Simulation summary

| compound | case | method | remark | penetration barrier through the adlayer, relative to the gas-phase molecule [eV] |
|---|---|---|---|---|
| H2 adsorbed on Mo(321) precovered with 7.2 Cl per nm² | 1.11 nm² cell | rev-vdW-DF2 | a rough estimate, and no saddle | 0.26 |
| AlH3(N(CH3)3) adsorbed on Ru(0001) precovered with 3.1 Me-amd per nm² | 1.59 nm² cell, Me-amd: N,N'-dimethylacetamidinate | RPBE//rev-vdW-DF2 | a rough estimate, and no saddle | 1.63 |